Al11Re4 (space group P-1, #2) | DFT (r2SCAN) | reflectivity at 450 nm: 48 % | reflectivity at 550 nm: 47 % | reflectivity at 633 nm: 45 % | reflectivity at 650 nm: 45 %
BaO7V2Zn (space group P2_1/c, #14) | DFT (r2SCAN) | enthalpy of formation: -2.65 eV/atom
Ca5MnO33Pb9Si9 (space group P-6, #174) | r2SCAN+U | K/μ: 1.45 | vl: 4.04 km/s | transverse sound velocity: 2.42 km/s | mean acoustic wave velocity: 2.68 km/s | θ_Debye: 324 K | κL,min: 0.82 W/m·K
Cu4Ga3 (space group R-3, #148) | DFT (r2SCAN) | ε″ (interband, 3 eV): 9.6 | ε″ (interband, 5 eV): 7.5
Ba2ZnGa3Ge4 (space group P-4m2) | DFT (r2SCAN) | modulus of the zinc nuclear quadrupole coupling e²Qq/h: 0.228 MHz | highest-frequency Zn NQR line: 0.068 MHz
AgMg2Ni (space group P4/mmm, #123) | DFT (r2SCAN) | Fermi-level density of states: 0.43 per eV per atom
Cl6CrLiNa2 (space group R3, #146) | r2SCAN+U | average Na Bader charge: 0.89 e | average Li Bader charge: 0.92 e | average Cr Bader charge: 1.68 e | average Cl Bader charge: -0.73 e
Sc2TiIn (space group Cmcm) | DFT (r2SCAN) | enthalpy of formation: -0.33 eV/atom
SmAu2Al2 (space group P4/nmm) | DFT (r2SCAN) | average Bader volume of Sm: 19.4 Å³ | average Bader volume of Au: 31.4 Å³ | average Bader volume of Al: 8.4 Å³
O12PRbS2Sb2 (space group P-1, #2) | DFT (r2SCAN) | enthalpy of formation: -1.76 eV/atom
AlLa2Ni4Sn3 (space group P-4m2, #115) | DFT (r2SCAN) | average Bader volume of La: 22.1 Å³ | average Bader volume of Ni: 18.0 Å³ | average Bader volume of Al: 12.4 Å³ | average Bader volume of Sn: 22.8 Å³
B2CrO6Sc (space group R-3, #148) | r2SCAN+U | total magnetic moment per atom: 0.30 μB/atom
Mg3Pd2Pt2 (space group C2/m) | DFT (r2SCAN) | enthalpy of formation: -0.66 eV/atom
Ba4CaMg3 (space group Pmmm, #47) | DFT (r2SCAN) | calculated VBM–CBM gap: 0.00 eV
C2H7O8P2Yb (space group P-1, #2) | r2SCAN+rVV10 | C 2p PDOS per atom integrated over occupied states: 3.1 | centroid of the occupied C 2p PDOS (E_VBM = 0): -4.29 eV | P 3p PDOS per atom integrated over occupied states: 1.3 | centroid of the occupied P 3p PDOS (E_VBM = 0): -5.55 eV | O 2p PDOS per atom integrated over occupied states: 5.0 | centroid of the occupied O 2p PDOS (E_VBM = 0): -3.43 eV
Bi2CeCs3Se6 (space group C2/m, #12) | r2SCAN+rVV10 shifted to the HSE06 gap | refractive index at 589 nm normal to the ab plane: 2.43 | real part of the refractive index for E ∥ b at 589 nm: 2.61 | a-axis refractive index at 589 nm: 2.61